First-principles data

Compound & Symmetry & System & Functional & Result \\
\hline
phosphorus(III) iodide & R$\bar{3}$ & at p = 2 GPa & rev-vdW-DF2 & electron effective mass 0.34 m0 \\
germanium(IV) oxide & C2/c & +1% equibiaxial strain in (001), other strain components zero & PBEsol & avg. NN distance r$_{NN}$ 1.738 Å; minimum first-shell coordination distance d$_{min}$ of O 1.723 Å; d$_{max}$ from O to its first coordination shell 1.758 Å \\
ScGaN$_{2}$ & C2/m & - & GLLB-SC & electron effective mass 0.22 m0 \\
In$_{2}$AlP$_{2}$As & Cm & uniaxial strain ∥ [010]: -1% & PBE0 & calculated electronic band gap 2.45 eV \\